First-principles data

hydroxylated monoclinic ZrO2(-111), with 4.5 bridging OH per nm², acetic acid adsorbed, 1.33 nm² cell, gas at 10 Pa by transition-state theory on ωB97M-V//r2SCAN+rVV10 (remark: not checked against measurements; includes a rearrangement of the surface) → log₁₀ of the equilibrium fractional surface coverage of the undissociated molecule at 250 °C, reactions excluded 0.0
periclase (magnesium monoxide), substitutional scandium impurity at the magnesium site, q = +1, n_def = 1 × 10²⁰ cm⁻³, no scattering by free carriers by HSE06 (partly with r2SCAN force constants) + T-matrix and Boltzmann transport (remark: the same calculation in r2SCAN missed its lab check on dopants that give free carriers; the defect's scattering is probably a little low) → mode-averaged phonon-defect scattering rate at ν = 2 THz 0.062 ns⁻¹, mode-averaged phonon-defect scattering rate at ν = 3 THz 0.23 ns⁻¹, mode-averaged phonon-defect scattering rate at ν = 4 THz 0.74 ns⁻¹, mode-averaged phonon-defect scattering rate at ν = 6 THz 13 ns⁻¹, mode-averaged phonon-defect scattering rate at ν = 8 THz 63 ns⁻¹, mode-averaged phonon-defect scattering rate at ν = 12 THz 120 ns⁻¹
Mo at the Σ9 symmetric tilt grain boundary with [1-10] tilt axis and (221) habit plane in fcc Cu, one solute per 0.77 nm² of boundary area by r2SCAN (remark: only its sign was checked against measurements) → Rice-Wang strengthening energy per solute atom (positive = strengthening, negative = embrittling), solute in its most stable site on either fracture surface 0.01 eV, change in ideal work of separation per area, solute in its most stable free-surface site on either side 0.00 J/m^2
baddeleyite-type hafnium(IV) oxide, substitutional phosphorus impurity at the oxygen site, 4-fold Hf-coordinated O site, mean distance 2.20 Å, total magnetic moment 0 μB for q = +3 and 1 μB for q = +2, metastable configuration for q = +2 by r2SCAN (remark: it has rearranged away from the named sites; one charge is never the lowest (negative U)) → ΔQ (+3/+2) 3.30 amu^½ Å, maximum displacement of any atom between the q = +3 and q = +2 geometries 0.22 Å
the gas-phase dissociation Ru(EtCp)Me → Ru(EtCp) + CH3 by r2SCAN-D4//ωB97X-D3(BJ) (remark: not checked against measurements) → bond dissociation energy D_0 2.94 eV
CH3CH2C(a) → CH3CHC(a) + H(a) on the Rh(111) facet by rev-vdW-DF2 → length of the breaking C-H bond in the transition state 1.60 Å, ν‡ (magnitude of the imaginary frequency, fixed slab) 836 cm^-1, net Bader charge of the adsorbate at the transition state -0.21 e, zero-point energy correction to the forward activation energy -0.15 eV
HfO2/nitrided SiO2 on Si(001), Si atom (bonded to 2 O at 1.62 to 1.68 Å and 2 N at 1.67 to 1.72 Å; 1.5 Å into the amorphous SiO2 from the SiO2/HfO2 interface nearest the channel's upper face) in a stack by r2SCAN ΔSCF on HSE06 geometries (remark: atoms' shifts narrowly missed their lab check; one small model of the interface; the frozen core made Si's shifts 12% too large in test molecules; includes this model's interface dipole) → ΔEB(Si 2p) referenced to the average line position inside the silicon 2.71 eV
a-InGaZnO4 (cooling rate 3 K/ps), In atom (neighbours O at 2.08, 2.10, 2.11, 2.13 and 2.32 Å; nearest metal Ga at 3.14 Å; 3.81 Å from the defect) at an O vacancy (charge +1; the missing O was bonded to 1 In, 1 Ga and 2 Zn; nearest metals Ga at 1.6 Å, In at 2.1 Å, Zn at 2.5 Å, Zn at 2.5 Å and Zn at 3.7 Å) by r2SCAN (remark: a learned potential made the glass; this form is never the stable one in HSE06) → local s spin magnetization inside the PAW sphere 0.004 electrons, atomic p spin population (PAW sphere) 0.000 electrons, d contribution to the atomic spin moment inside the PAW sphere 0.000 electrons
molybdenite (moly disulfide) [P6_3/mmc, hexagonal], hydrogen interstitial, 2H polytype, at the measured lattice, charge -1, Cs symmetry, local vibrational mode: the 3rd highest of 3, a bend or wag of H across its bond to S by HSE06 → harmonic frequency ω 708 cm^-1
CH4 on the (101) face of fluorinated anatase TiO2 with 5.2 terminal F and 5.2 bridging F per nm², molecular adsorption, coverage 0.86 nm⁻² by r2SCAN+rVV10 (remark: not checked against measurements) → Ead (negative values indicate attraction to the surface) -0.13 eV
a-InGaZnO (In:Ga:Zn = 1:3:2), Zn atom (neighbours O at 1.94, 1.98, 2.09 and 2.44 Å; nearest metal In at 2.95 Å; 2.01 Å from the defect) at an O vacancy (charge +1; the missing O was bonded to 1 In, 1 Ga and 1 Zn; nearest metals Ga at 1.7 Å, Zn at 2.0 Å, In at 2.5 Å, Ga at 3.1 Å and In at 3.4 Å) by LAK on r2SCAN geometries (remark: not checked against measurements; a learned potential made the glass; the isotropic part lacks core polarization; this form is never the stable one in HSE06) → Fermi contact term a_iso for ⁶⁷Zn 97.0 MHz, principal ⁶⁷Zn hyperfine coupling constant of smallest magnitude 88.0 MHz, ⁶⁷Zn HFC tensor principal value of intermediate magnitude 90.0 MHz, principal ⁶⁷Zn hyperfine coupling constant of largest magnitude 114 MHz
the gas-phase ion-pair formation e⁻ + n-C4H10 → nBu⁺ (rearranged) + H⁻ + e⁻, parent molecule: butane by CCSD(T)//ωB97X-D3(BJ) (remark: not checked against measurements) → Eth (thermochemical, 0 K) 10.70 eV
bare TiN(100), reaction [CH3O]* + Mo(NtBu)2(NMe2)2 → NMe2* + [CH3O]Mo(NtBu)2(NMe2) (Mo(NtBu)2(NMe2)2 = bis(tert-butylimido)bis(dimethylamido)molybdenum) at a full inhibitor layer of trimethoxy(propyl)silane (bound by Si(nPr)(OMe)3 → SiC5H13O2* + CH3O*; 1.7 per nm²), 1.78 nm² cell by rev-vdW-DF2//r2SCAN+rVV10 (remark: not checked against measurements; a higher saddle may lie on the way; an unconfirmed saddle; its electronic state is in doubt) → activation energy Ea referenced to the adsorbed state 2.02 eV
Ti(CH3CH(CH3)O)4 adsorbed on Al-terminated γ-TiAl(110) by optB88-vdW//rev-vdW-DF2 (remark: the same calculation in rev-vdW-DF2 missed its lab check) → adsorption energy, with more negative values meaning stronger binding -3.56 eV, E_f (vs. Ti(s), CH4(g), H2O(g), H2(g)) 0.23 eV
tetragonal (P42/nmc) ZrO2 with Se on 1.56% of the anion sites, σ = 0, Zr32O63Se supercell by r2SCAN (remark: the same calculation in r2SCAN+rVV10 missed its lab check; the tetragonal cell is distorted, and is tetragonal only on average; the cell is held, and may deform if free; linear only in small fields; functionals disagree widely) → mean static relative permittivity at constant strain 68.2, smallest eigenvalue of the static εr tensor at zero strain change 19.1, middle principal static relative permittivity at fixed strain 79.9, largest eigenvalue of the static dielectric tensor at fixed strain 105.6
amorphous gallium zinc oxide (5:1 Ga:Zn) with one O replaced by N, at an O site with original Ga–O bond lengths of 1.84, 1.92 and 1.96 Å by HSE06 (remark: a learned potential made the glass; not checked against measurements, and a related check on crystals missed; the RPA puts such levels lower in energy; one site in one model) → (+/-) charge transition level below the CBM 1.60 eV